First-principles data

crystal & symmetry & case & functional & remark & result \\
\hline
cubic Au$_{3}$NbTe$_{4}$ & #215 & Au self-interstitial (Au$_{\mathrm{i}}$) & r²SCAN+rVV10 with HSE06 band edges & further charges may be stable & (1+/0) defect level above the top of the valence band 0.89 eV; (1+/0) defect level below the bottom of the conduction band 0.69 eV \\
oP10-iron tetraboride & - & dilute Y incorporated on the Fe sublattice (Y$_{\mathrm{Fe}}$) & DFT-r2SCAN & - & enthalpy of solution at saturation 9.35 eV; misfit volume ΔV 16.6 Å³ per solute atom \\